DFT results

Ti₄GaN₃ (P6₃/mmc, no. 194) by r²SCAN → elongation of the crystal's equilibrium form 1.3, flatness of the Wulff construction 1, fractional area of the dominant set of symmetry-equivalent faces on the Wulff polyhedron 28.9 %, ⟨γ⟩_Wulff 2.19 J/m², energy of formation of a 5 nm nanocrystal -1.458 eV/atom, sphericity Ψ of the equilibrium particle shape 0.94
Nb₅Si₄ (P4₁2₁2, no. 92) by r²SCAN → elongation of the crystal's equilibrium form 1.12, flatness of the Wulff construction 1, fractional area of the dominant set of symmetry-equivalent faces on the Wulff polyhedron 33 %, ⟨γ⟩_Wulff 1.927 J/m², energy of formation of a 5 nm nanocrystal -0.406 eV/atom, sphericity Ψ of the equilibrium particle shape 0.95
orthorhombic dicalcium silicide (Pnma, no. 62) by r²SCAN+rVV10 → elongation of the crystal's equilibrium form 1.02, flatness of the Wulff construction 1.025, fractional area of the dominant set of symmetry-equivalent faces on the Wulff polyhedron 15 %, ⟨γ⟩_Wulff 0.92 J/m², energy of formation of a 5 nm nanocrystal -0.361 eV/atom, sphericity Ψ of the equilibrium particle shape 0.96
Y3MoO6 (R-3) by r²SCAN+U → elongation of the crystal's equilibrium form 1, flatness of the Wulff construction 1.05, ⟨γ⟩_Wulff 1.46 J/m², energy of formation of a 5 nm nanocrystal -3.302 eV/atom, sphericity Ψ of the equilibrium particle shape 0.93
Zr₂O (P312, no. 149) by r²SCAN → elongation of the crystal's equilibrium form 1, flatness of the Wulff construction 1.064, fractional area of the dominant set of symmetry-equivalent faces on the Wulff polyhedron 40 %, ⟨γ⟩_Wulff 1.76 J/m², energy of formation of a 5 nm nanocrystal -1.733 eV/atom, sphericity Ψ of the equilibrium particle shape 0.94
CuHg2GaSe4 (I-42m) by r²SCAN+rVV10 → elongation of the crystal's equilibrium form 1, flatness of the Wulff construction 1.1, fractional area of the dominant set of symmetry-equivalent faces on the Wulff polyhedron 43 %, ⟨γ⟩_Wulff 0.40 J/m², energy of formation of a 5 nm nanocrystal -0.301 eV/atom, sphericity Ψ of the equilibrium particle shape 0.93
Mo₃Nb₆Ti (P2₁/m, no. 11) by r²SCAN → elongation of the crystal's equilibrium form 1.01, flatness of the Wulff construction 1.01, ⟨γ⟩_Wulff 2.53 J/m², energy of formation of a 5 nm nanocrystal 0.268 eV/atom, sphericity Ψ of the equilibrium particle shape 0.95
SrPtP₂O₈ (C2/m, no. 12) by r²SCAN+rVV10 → elongation of the crystal's equilibrium form 1.26, flatness of the Wulff construction 1.061, fractional area of the dominant set of symmetry-equivalent faces on the Wulff polyhedron 37 %, ⟨γ⟩_Wulff 1.17 J/m², energy of formation of a 5 nm nanocrystal -2.130 eV/atom, sphericity Ψ of the equilibrium particle shape 0.91
TaBO4 (I41/amd) by r²SCAN → elongation of the crystal's equilibrium form 1, flatness of the Wulff construction 1.59, ⟨γ⟩_Wulff 1.014 J/m², energy of formation of a 5 nm nanocrystal -2.846 eV/atom, sphericity Ψ of the equilibrium particle shape 0.83
Hf₂AsTe₂ (R3̄m, no. 166) by r²SCAN+rVV10 → elongation of the crystal's equilibrium form 1, flatness of the Wulff construction 4.11, fractional area of the dominant set of symmetry-equivalent faces on the Wulff polyhedron 66 %, ⟨γ⟩_Wulff 0.386 J/m², energy of formation of a 5 nm nanocrystal -0.951 eV/atom, sphericity Ψ of the equilibrium particle shape 0.66
Hf5NiSb3 (P63/mcm) by r²SCAN → elongation of the crystal's equilibrium form 1.22, flatness of the Wulff construction 1, fractional area of the dominant set of symmetry-equivalent faces on the Wulff polyhedron 59 %, ⟨γ⟩_Wulff 1.257 J/m², energy of formation of a 5 nm nanocrystal -0.377 eV/atom, sphericity Ψ of the equilibrium particle shape 0.92
Sn₃Ni₈Mn₅ (R3̄m, no. 166) by r²SCAN+rVV10 → elongation of the crystal's equilibrium form 1, flatness of the Wulff construction 1, ⟨γ⟩_Wulff 1.753 J/m², energy of formation of a 5 nm nanocrystal -0.070 eV/atom